Calculated properties

Formula; Case; Functional; Remark; Average ΔE of reaction over the coverage range from zero to the present coverage [eV]; Mean differential reaction energy over the coverage step from 2.2 per nm² to this coverage [eV]
initially bare Ru(10-10), after adsorbing 4.4 S per nm²; reaction 1/2 S2(g) → S(surface), 0.92 nm² cell; rev-vdW-DF2//r2SCAN+rVV10; "r2SCAN+rVV10 missed its lab check; r2SCAN+rVV10's magnetism here may be an artefact"; -3.58; -3.57